Calculated properties

Formula	Space group	Functional	Result
B<sub>2</sub>CsO<sub>6</sub>Ta	R-3m, no. 166	DFT-HSE06	ε<sub>s</sub> 10
Ca4ScRh6P6	Im-3m	a learned potential, quasi-harmonic to first order, on a structure that the potential relaxed and DFT didn't	MLIP-predicted c-axis CTE at 300 K 9.7 ppm/K
BrIn	P4/nmm, no. 129	DFT-r2SCAN	hole effective mass in the heaviest direction 0.39 m_0; separation ΔE between the top valence band and the next lower band at the hole band edge 0.00 eV; smallest vertical gap to the next band up among states near the conduction band edge 0.00 eV; closest approach in energy of the top valence band to the next lower band around the VBM 0.00 eV
FeRu<sub>2</sub>Sn	Fm-3m, no. 225	DFT-r2SCAN	E<sub>f</sub> -0.1 eV atom⁻¹
P<sub>2</sub>Ru<sub>2</sub>Th	I4/mmm, no. 139	DFT-r2SCAN	ρ<sub>calc</sub> 9.70 g/cm³; cohesive energy per atom 6.14 eV atom⁻¹; total DOS at the Fermi energy 0.491 per eV per atom
AsBeK	Cmcm, no. 63	DFT-HSE06	E<sub>f</sub> -0.5 eV atom⁻¹
BiF<sub>6</sub>NaSr	P3, no. 143	at 0 K, LDA	largest linear electro-optic coefficient at constant strain 1.51 pm/V; max. n³r^S 7.9 pm/V; maximum ratio of clamped n³r to the dielectric constant in the field direction 0.25 pm/V
Lu<sub>4</sub>S<sub>4</sub>Se	I4/m, no. 87	DFT-r2SCAN	magnetization M 0.0 μB per atom